intermetallic Os2Al3 [I4/mmm, no. 139], site-exchange disorder, long-range order parameter 0.75, where 1 is ordered and 0 random, begun with parallel moments / LDA on PBEsol geometries / mean size of an atom's magnetic moment 0.01 μB / largest size of an atom's magnetic moment 0.74 μB
structurally amorphous FeSi2, melt-quenched, begun with parallel moments / LDA on PBEsol geometries (remark: a learned potential made the glass) / mean size of an atom's magnetic moment 0.00 μB / largest size of an atom's magnetic moment 0.18 μB
cobalt [P63/mmc, no. 194], P randomly substituted for Co, 3.1 per 100 lattice sites, begun with parallel moments / DFT (PBEsol) / mean size of an atom's magnetic moment 1.47 μB / largest size of an atom's magnetic moment 1.59 μB
structurally amorphous Co65Al35, melt-quenched, begun with parallel moments / r2SCAN on PBEsol geometries (remark: one sample is partly crystalline; this functional tends to overestimate metals' moments; a learned potential made the glass) / mean size of an atom's magnetic moment 0.96 μB / largest size of an atom's magnetic moment 1.88 μB